VRu2B in P-1
functional: DFT-r2SCAN
formation energy per atom: -0.36 eV per atom

Sr2ZnTl2Sn in Cm
functional: the RPA on a reaction (on r²SCAN's orbitals, with some energies from r²SCAN)
remark: from its rivals
RPA-calculated energy liberated on incorporation of N2: 0.93 eV per molecule